Calculated properties

LuZn2 in Imma, r2SCAN structure, axes a < b < c by PBEsol + Boltzmann transport with a constant mean free path (remark: the same calculation in r2SCAN missed its lab check) → normal Hall coefficient at 295 K (low field along a, negative for n-type conduction) -2.37 ×10⁻¹⁰ m³/C, low-field ordinary Hall constant at 295 K for a field applied along the b direction (positive if hole-like) 2.86 ×10⁻¹⁰ m³/C, ordinary Hall resistivity per unit field ρH/B at 295 K for weak B along c (negative for electron-like conduction) 1.44 ×10⁻¹⁰ m³/C, directional mean of the ordinary Hall coefficient for ωcτ ≪ 1 at 295 K (RH < 0 for electrons) 0.643 ×10⁻¹⁰ m³/C
oxygen vacancy (V_O) close to the interface between amorphous HfO2 and amorphous InGaZnO4, 0.0 Å into the amorphous HfO2 from interface 1, at a site bonded to 2 Hf + 1 In + 1 Zn, Fermi level at the VBM of amorphous InGaZnO4, against O2 molecules by HISS (remark: one site in one model; includes a wider rearrangement of the stack; not converged with the cell's size; not checked against measurements) → formation energy (q = +1) 0.15 eV
unsupported 8-cation-layer (011) slab cleaved from ferroelectric o-ZrO2 (Pca21), polar along c, each face carrying 1 H2O per 38 Å² surface cell by r²SCAN+rVV10 (remark: not checked against measurements; it may have no barrier to the lower form; only metastable) → mean nearest-neighbor cation–anion distance in cation layer 7 from the polarization's positive face 2.137 Å, mean nearest-neighbor cation–anion distance in cation layer 8 from the polarization's positive face 2.102 Å
molybdenum in Im-3m, vanadium on the molybdenum sublattice at the γus configuration for (110) slip by 1/2[1-11] by PBEsol on r²SCAN geometries (remark: not checked against measurements) → E_seg at the site nearest the fault plane, negative for binding 0.083 eV, ΔE_seg (most favorable site near the fault, negative = segregation favored) 0.016 eV
CuAu-type In0.5Ga0.5As, Ru_Ga, ordered alloy, lowest-energy configuration for each charge state by HSE06 (remark: not checked against measurements) → thermodynamic transition level ε(+1/0) relative to the valence band maximum at a hydrostatic volumetric strain of -1.5% 0.510 eV, ε(+1/0) − E_VBM at -2% biaxial (001) strain 0.513 eV, (+1/0) charge transition level above the VBM at -1% strain under uniaxial stress along [100] of the tetragonal cell, most favorable defect orientation 0.444 eV, (+1/0) charge transition level above the VBM at +1% strain under uniaxial stress along [100] of the tetragonal cell, most favorable defect orientation 0.452 eV
the aqueous conversion of [Ni(NH2O)(H2O)5]⁺ (octahedral, triplet, ligand bound by 1 amine N) to [Ni(NH2O)(H2O)4]⁺ (octahedral, triplet, ligand bound by 1 O on N and 1 amine N), balanced by liquid water; ligand, in any protonation state: hydroxylamine by PBE0-D3(BJ)/SMD//B3LYP-D4 with no outer waters (remark: not checked against measurements) → standard Gibbs free energy change at 25 °C 4.1 kJ mol⁻¹
O-exchanged, initially bare TiN(100) (5.6 N nm⁻² replaced), reaction N(surface) + H2O(g) + 1/2 H2(g) → O(surface) + NH3(g), cell area 0.71 nm² by RPBE//r²SCAN+rVV10 (remark: not checked against measurements) → average reaction energy from zero to this coverage -0.39 eV, avg. reaction energy, initial coverage 2.8 nm⁻², final coverage as stated -0.30 eV
gaseous 1,4-di-tert-butyl-1,4-diazabutadiene (tBu-dad), C atom (bonded to 3 H and C; one of 6 alike), isolated molecule by PBEsol ΔSCF on r²SCAN+rVV10 geometries → C 1s XPS binding energy on the vacuum scale with single-line experimental calibration 290.23 eV, C 1s CLS relative to C coordinated to 4 H in an isolated CH4 molecule -0.60 eV